First-principles data

Calculations on the neutral niobium vacancy in Ta2NbN3 (space group P6_3/mmc, no. 194) (periodic cell with 48 atoms) with r2SCAN meta-GGA yield an average outward displacement of the defect's nearest neighbors of 0.021 angstrom and a largest host-atom relaxation distance of 0.164 angstrom. With r2SCAN meta-GGA, we obtain for Ni6In2C (space group P4/mmm, no. 123) a lattice parameter a of 3.811 angstrom and a c of 7.385 angstrom. With r²SCAN+SOC, we obtain for CsKZnSn (space group Ama2) (remark: doubtful: it includes the strain energy of another functional's geometry) a formation energy from the elements of -0.24 eV/atom. With r2SCAN meta-GGA, we obtain for LaAs2(010) (space group P2_1/c, no. 14) (10.2 Å thick layer) a surface energy σ of 0.78 J/m^2.